Computed values

Crystal & Space group & Case & Functional & Result \\
\hline
cubic TiW & Fd$\bar{3}$m, #227 & - & GGA-PBEsol & net magnetic moment 0.00 μB/atom \\
orthorhombic Ga$_4$Ge$_4$Ru$_4$Si & Cmce, #64 & - & r²SCAN & volume 15.4 Å³/atom \\
monoclinic CuI (401) & C2/m, #12 & - & r2SCAN+rVV10 & surface energy 0.14 J/m2 \\
Hf2ZrN4 & Cmcm & - & TASK & computed band gap 0.56 eV \\
tetragonal Ba$_2$HfO$_8$Si$_2$ & P4bm, #100 & - & r²SCAN & formation energy -3.35 eV/atom \\
cubic NNi$_3$Zn & Pm$\bar{3}$m, #221 & - & r²SCAN & phonon-limited resistivity at 300 K along the best direction in r2SCAN 58.75 μΩ cm; ratio of the highest to the lowest resistivity by direction in r2SCAN 1.00; phonon-limited resistivity at 77 K by Ziman's formula in r2SCAN 10.51 μΩ cm; rise of the phonon-limited resistivity with temperature at 300 K in r2SCAN 0.363 % per K; Drude lifetime of the electrons at 300 K in r2SCAN 6.0 fs; plasma energy in r2SCAN 3.73 eV \\
Si2SbAs3 & Pbam & - & r2SCAN+rVV10 & formation energy -0.07 eV/atom \\
AcTeS & P21/c & temperature: 300 & Boltzmann equation in PET-MAD, on a structure that the potential relaxed and DFT didn't & share of the lattice thermal conductivity that is tunnelling between modes at 300 K by the Boltzmann equation in a learned potential 9.04 %; share of the heat-carrying phonons' scattering that is by four-phonon collisions at 300 K by the Boltzmann equation in a learned potential 7.8 %; free path beyond which half of the heat is carried at 300 K by the Boltzmann equation in a learned potential 9.7 nm; lattice thermal conductivity along a at 300 K by the Boltzmann equation in a learned potential 1.45 W/(m K); lattice thermal conductivity along b at 300 K by the Boltzmann equation in a learned potential 2.06 W/(m K); lattice thermal conductivity along c at 300 K by the Boltzmann equation in a learned potential 1.74 W/(m K) \\